First-principles data

The indium–niobium complex (InHf–NbHf) in monoclinic hafnium(IV) oxide (charge -1, spin 1/2, about C1 symmetry, nucleus: Hf with 7 O at 2.05 to 2.25 Å, 3.4 Å from the atom with the most spin) was studied in r2SCAN on HSE06 geometries, where its local spin population from Voronoi analysis equals 0.009 electrons.

Silicon-site tantalum (TaSi) in 4H-carborundum [P63mc] (4H polytype, charge 0, spin 1/2, on the quasi-cubic site of Si, about C1 symmetry, nucleus: C with 3 Si at 1.87 to 1.88 Å and 1 Ta at 2.12 Å, 2.12 Å from the atom with the most spin) was studied in r2SCAN on HSE06 geometries (remark: not fully relaxed), where its local spin population from Voronoi analysis equals 0.032 electrons.